First-principles data

V₆NiSb (Pm3̄) by DFT (r2SCAN) => interband ε2 at 0.5 eV 74, interband ε2 at 0.75 eV 64, interband ε2 at 1 eV 49, interband ε2 at 1.25 eV 60, interband ε2 at 1.5 eV 59, interband ε2 at 2 eV 29
SrAuSn (P6̄m2) by DFT (r2SCAN) => interband ε2 at 3 eV 7.0, interband ε2 at 5 eV 5.2
Sr4Au5Zn2 (P2/m) by DFT (r2SCAN) => interband ε2 at 0.5 eV 65, interband ε2 at 0.75 eV 40, interband ε2 at 1 eV 29, interband ε2 at 1.25 eV 22, interband ε2 at 1.5 eV 15, interband ε2 at 2 eV 9.6
La₂Ni₂Ga (Immm) by DFT (r2SCAN) => interband ε2 at 3 eV 15, interband ε2 at 5 eV 6.1
CaIr₃Ga₄ (P4/mmm) by DFT (r2SCAN) => interband ε2 at 0.5 eV 74, interband ε2 at 0.75 eV 61, interband ε2 at 1 eV 34, interband ε2 at 1.25 eV 25, interband ε2 at 1.5 eV 24, interband ε2 at 2 eV 18
CaRu₂SiC (Cmcm) by DFT (r2SCAN) => interband ε2 at 0.5 eV 52, interband ε2 at 0.75 eV 38, interband ε2 at 1 eV 41, interband ε2 at 1.25 eV 27, interband ε2 at 1.5 eV 19, interband ε2 at 2 eV 12
PdCuZn (I4mm) by DFT (r2SCAN) => interband ε2 at 3 eV 6.8, interband ε2 at 5 eV 7.3
TiNiCuZn (F4̄3m) by DFT (r2SCAN) => interband ε2 at 3 eV 14, interband ε2 at 5 eV 6.2